First-principles data

With r2SCAN+rVV10, we obtain for a zero-bias junction of FE Hf0.5Zr0.5O2(001) (Pca2_1) with O-terminated RuO2(100) on both sides (8 cation planes thick, ordered alloy, rutile RuO2 strained to fit the film, abrupt single-domain model, polarization counted from cubic fluorite, with 1/2 O removed and 1/2 N added for each outermost cation at its top interface, polarized away from the top interface, at the interface that the polarization points toward) (remark: not checked against measurements; an electrode reconstructed; the film reconstructed here) a number of contacts from film O to electrode Ru, normalized by interface area of 7.6 per nm², a smallest interatomic separation between film-side O and electrode-side Ru of 1.86 Å, a mean interfacial bond length between film O and electrode Ru of 2.02 Å, a number of contacts from film Zr to electrode O, normalized by interface area of 6.3 per nm², a smallest interatomic separation between film-side Zr and electrode-side O of 2.02 Å and a mean interfacial bond length between film Zr and electrode O of 2.17 Å.